{"compound": "aluminium antimonide", "system": "Fe_Al defect, charge state -1, 4 unpaired electrons, free-carrier scattering neglected, defect concentration 1 × 10²⁰ cm⁻³", "method": "r2SCAN + T-matrix and Boltzmann transport", "remark": "this method missed its lab check on dopants that give free carriers; the defect's scattering is probably a little low; leaves out scattering by the defect's spin or reorientation", "mean defect scattering rate of 0.5 THz phonons [ns⁻¹]": 0.057, "mean defect scattering rate of 1 THz phonons [ns⁻¹]": 1.4, "mean defect scattering rate of 1.5 THz phonons [ns⁻¹]": 30, "mean defect scattering rate of 2 THz phonons [ns⁻¹]": 56, "mean defect scattering rate of 3 THz phonons [ns⁻¹]": 34}
{"compound": "fluorinated anatase TiO2(001), with 4.7 terminal F per nm²", "system": "recoil ejection of F from the surface, single recoil event of 7.188 eV, outermost F knocked outward at 0° to the surface normal, 1 F-Ti bond to the substrate, 1.28 nm² supercell at 0 K", "method": "r2SCAN molecular dynamics", "maximum force opposing ejection of the F atom [eV/Å]": 3.80, "F rise at F_max [Å]": 0.62, "angle between the flight direction and the surface normal as the F comes clear [deg]": 28, "parallel kinetic energy E∥ of F on clearing the surface [eV]": 0.27, "kinetic energy in the slab upon escape of the fluorine atom [eV]": 0.48, "maximum substrate atom displacement at the moment of F escape [Å]": 0.39}
{"compound": "amorphous ternary oxide containing indium and zinc in a mole ratio of 1 to 3", "system": "In atom (with a share of the trapped electrons; neighbours O at 2.15, 2.15, 2.23 and 2.34 Å; nearest metal Zn at 2.70 Å; 2.08 Å from the defect) at an O vacancy (charge 0; the missing O was bonded to 2 In and 1 Zn; nearest metals Zn at 1.2 Å, In at 1.9 Å, In at 2.1 Å, Zn at 3.2 Å and Zn at 3.4 Å)", "method": "LAK on r2SCAN geometries", "remark": "such values missed their lab check, which had only other elements; a learned potential made the glass", "quadrupole coupling constant C_Q of ¹¹⁵In [MHz]": -228, "η (EFG)": 0.26}
{"compound": "elemental silicon", "system": "Ti_i defect, charge 0, spin 1, about C3v symmetry, nucleus: Si with 4 Si at 2.33 to 2.36 Å, 4.8 Å from the atom with the most spin, mean of 3 alike", "method": "r2SCAN on HSE06 geometries", "remark": "the ground state is unsure", "spin density integrated over the atom's Voronoi cell [electrons]": 0.008}
{"compound": "ZrC", "space_group": "Fm-3m", "system": "Cr migration by the interstitial mechanism", "method": "r2SCAN meta-GGA", "Bader charge of Cr in the lowest-energy configuration [e]": 0.93, "magnetic moment of Cr in the lowest-energy state [μ_B]": 0, "relaxation volume Ω_rel of the lowest-energy state [Å^3]": 19.6, "shortest Cr-C distance in the lowest-energy state [Å]": 1.90, "shortest Cr-Zr distance in the lowest-energy state [Å]": 2.42}
{"compound": "bare Mo(110) slab", "system": "N atom (bonded to 2 C and Hf; one of 2 alike) of intact adsorbed HfCp(NMe2)3, at a coverage of 0.89/nm²", "method": "PBEsol ΔSCF on r2SCAN+rVV10 geometries", "remark": "not checked against measurements; partly dissociated, with a bond stretched by over 18%", "core-level N 1s binding-energy shift (relative to N bonded to 2 C and Hf in gaseous HfCp(NMe2)3, a mean over 3 such atoms, after adding the adsorbate-free surface's work function) [eV]": -0.28}
{"compound": "amorphous ternary oxide containing indium and gallium in a mole ratio of 3 to 1", "system": "O atom (bonded to 3 In; 3.18 Å from the defect) at an O vacancy holding one H (charge +1; as H on metal; the missing O was bonded to 3 In and 1 Ga; nearest metals In at 2.0 Å, In at 2.1 Å, Ga at 2.1 Å, In at 2.7 Å and Ga at 3.7 Å)", "method": "r2SCAN meta-GGA", "remark": "not checked against measurements; a learned potential made the glass; without the cell's charged background, about 0.2 eV higher per unit of positive charge; with the core hole its sign may differ", "O 1s BE shift (initial state only) vs. mean O BE of the defect-free film [eV]": -0.49, "ΔEB(O 1s, initial state) with respect to the same site in the defect-free cell [eV]": 0.05}
{"compound": "ZnInGaO4", "space_group": "R3m", "system": "Na on In's site, ordered model, neutral", "method": "DFT (PBEsol)", "minimum principal value of the onsite force-constant tensor Φii of the sodium atom [eV/Å²]": 3.0, "Na self-force constant in the principal direction of intermediate stiffness [eV/Å²]": 7.4, "Na self-force constant along the stiffest principal axis [eV/Å²]": 8.2}